{"compound": "wurtzite GaN", "space_group": "P63mc", "system": "Pt on Ga's site, charge 0, spin 3/2, about C3v symmetry, nucleus: Ga with 4 N at 1.95 to 1.96 Å, 5.17 Å from the atom with the most spin", "method": "HSE06 hybrid DFT", "remark": "the isotropic part lacks core polarization", "principal ⁶⁹Ga hyperfine value (smallest in size) [MHz]": -1.61, "principal ⁶⁹Ga hyperfine value (middle in size) [MHz]": -2.07, "principal ⁶⁹Ga hyperfine value (largest in size) [MHz]": -2.07}